Simulation summary

According to r2SCAN+rVV10, GeCl4 adsorbed on Si(100)-(2×1), with one Cl on each dimer atom (coverage 0.85 per nm², intact) has an adsorption-induced deformation energy of the surface of 0.00 eV, an adsorbate distortion energy of 0.00 eV, an adsorbate-surface interaction energy E_int at the adsorbed geometry of -0.30 eV, a nonlocal dispersion contribution to the adsorption energy of -0.22 eV, a change in zero-point energy upon adsorption of 0.01 eV and a highest harmonic wavenumber of the adsorbate of 449 cm^-1.
At the r2SCAN+rVV10 level, HNMe2 adsorbed on AlN(0001), with NH2 on three in four of the top Al atoms and NH3 on the rest (molecular adsorption, coverage 1.00 nm⁻²) (remark: the slab has an unscreened polarization field) shows an adsorption-induced deformation energy of the surface of 0.06 eV, an adsorbate distortion energy of 0.00 eV, an adsorbate-surface interaction energy E_int at the adsorbed geometry of -0.54 eV and a nonlocal dispersion contribution to the adsorption energy of -0.22 eV.
At the r2SCAN+rVV10 level, EtSH adsorbed on Ir(111), with a quarter layer of O in fcc hollows (2×2) (molecular adsorption, coverage 0.98 nm⁻²) shows an adsorption-induced deformation energy of the surface of 0.14 eV, an adsorbate distortion energy of 0.03 eV, an adsorbate-surface interaction energy E_int at the adsorbed geometry of -2.04 eV and a nonlocal dispersion contribution to the adsorption energy of -0.41 eV.
According to r2SCAN+rVV10, Al(NMe2)3 adsorbed on bare Cu(111) (molecular adsorption, coverage 0.67 nm⁻²) has an adsorption-induced deformation energy of the surface of 0.23 eV, an adsorbate distortion energy of 1.52 eV, an adsorbate-surface interaction energy E_int at the adsorbed geometry of -3.84 eV and a nonlocal dispersion contribution to the adsorption energy of -0.91 eV.
According to r2SCAN+rVV10, XeF2 on mono-H-terminated Ge(100)-(2×1), both dimer atoms carrying one H each (molecular adsorption, coverage 0.78 nm⁻²) (remark: at best metastable, as a reacted form is lower in r2SCAN+rVV10) has an adsorption-induced deformation energy of the surface of 0.05 eV, an adsorbate distortion energy of 0.01 eV, an adsorbate-surface interaction energy E_int at the adsorbed geometry of -0.34 eV, a nonlocal dispersion contribution to the adsorption energy of -0.25 eV, a change in zero-point energy upon adsorption of 0.01 eV and a highest harmonic wavenumber of the adsorbate of 527 cm^-1.
According to r2SCAN+rVV10, HCOOH adsorbed on hydroxylated wurtzite ZnO(10-10), with 3.0 terminal OH, 3.0 bridging OH and 3.0 H2O per nm² (molecular adsorption, coverage 0.75 nm⁻²) (remark: at best metastable, as a reacted form is lower in r2SCAN+rVV10) has an adsorption-induced deformation energy of the surface of 0.51 eV, an adsorbate distortion energy of 0.24 eV, an adsorbate-surface interaction energy E_int at the adsorbed geometry of -1.59 eV, a nonlocal dispersion contribution to the adsorption energy of -0.17 eV, a change in zero-point energy upon adsorption of 0.02 eV and a highest harmonic wavenumber of the adsorbate of 3020 cm^-1.
At the r2SCAN+rVV10 level, SiMe2(NMe2)2 adsorbed on Co(0001), with a full layer of H in fcc hollows (coverage 1.19 per nm², intact) (remark: at best metastable, as a reacted form is lower in r2SCAN+rVV10) shows an adsorption-induced deformation energy of the surface of 0.00 eV, an adsorbate distortion energy of 0.07 eV, an adsorbate-surface interaction energy E_int at the adsorbed geometry of -0.70 eV and a nonlocal dispersion contribution to the adsorption energy of -0.56 eV.
At the r2SCAN+rVV10 level, the SiH2Cl2 adsorption complex on an isolated two-dimensional WSe2 single layer (molecular adsorption, coverage 0.66 nm⁻²) shows an adsorption-induced deformation energy of the surface of 0.00 eV, an adsorbate distortion energy of 0.00 eV, an adsorbate-surface interaction energy E_int at the adsorbed geometry of -0.32 eV, a nonlocal dispersion contribution to the adsorption energy of -0.24 eV, a change in zero-point energy upon adsorption of 0.01 eV and a highest harmonic wavenumber of the adsorbate of 2276 cm^-1.
According to r2SCAN+rVV10, α-quartz SiO2(0001) with 9.7 F per nm² and adsorbed H2S (molecular adsorption, coverage 0.70 nm⁻²) has an adsorption-induced deformation energy of the surface of 0.02 eV, an adsorbate distortion energy of 0.00 eV, an adsorbate-surface interaction energy E_int at the adsorbed geometry of -0.25 eV, a nonlocal dispersion contribution to the adsorption energy of -0.11 eV, a change in zero-point energy upon adsorption of 0.04 eV and a highest harmonic wavenumber of the adsorbate of 2720 cm^-1.
At the r2SCAN+rVV10 level, Pt(MeCp)Me3 adsorbed on bare NiSi(010), in the setting Pnma, whose b is the shortest axis (molecular adsorption, coverage 0.89 nm⁻²) (remark: partly dissociated, with a bond stretched by over 18%; the thin slab distorts; the surface is metastable, as it has a lower form; at best metastable, as a reacted form is lower in r2SCAN+rVV10) shows an adsorption-induced deformation energy of the surface of 0.15 eV, an adsorbate distortion energy of 2.78 eV, an adsorbate-surface interaction energy E_int at the adsorbed geometry of -4.63 eV and a nonlocal dispersion contribution to the adsorption energy of -0.77 eV.
At the r2SCAN+rVV10 level, HBr adsorbed on fluorinated monoclinic HfO2(-111), with 18.3 F per nm² (coverage 0.76 per nm², intact) (remark: the surface is metastable, as it has a lower form) shows an adsorption-induced deformation energy of the surface of 0.11 eV, an adsorbate distortion energy of 0.00 eV, an adsorbate-surface interaction energy E_int at the adsorbed geometry of -0.48 eV, a nonlocal dispersion contribution to the adsorption energy of -0.19 eV, a change in zero-point energy upon adsorption of 0.05 eV and a highest harmonic wavenumber of the adsorbate of 2598 cm^-1.
At the r2SCAN+rVV10 level, SiMe3(NHSiMe3) adsorbed on TiN(111), with a full layer of O in the places of the next N (molecular adsorption, coverage 0.68 nm⁻²) (remark: an idealized termination; a bond of the surface opens) shows an adsorption-induced deformation energy of the surface of 1.51 eV, an adsorbate distortion energy of 0.57 eV, an adsorbate-surface interaction energy E_int at the adsorbed geometry of -3.21 eV and a nonlocal dispersion contribution to the adsorption energy of -0.54 eV.